{"formula": "Cl-substituted 2H-MoS₂ (P63/mmc, 1.56% of S replaced, N_Cl = 5.8×10²⁰ cm⁻³)", "case": "bulk layered crystal, periodic array of neutral dopants, at the undoped r2SCAN+rVV10 lattice, site symmetry m, no spin-orbit coupling", "xc": "r²SCAN on r²SCAN+rVV10 geometries", "remark": "not checked against measurements; another form is close in energy, and other methods may prefer it", "chlorine character of the conduction band edge [%]": 1.7, "E_c(minority spin) − E_c(majority spin) [eV]": -0.007}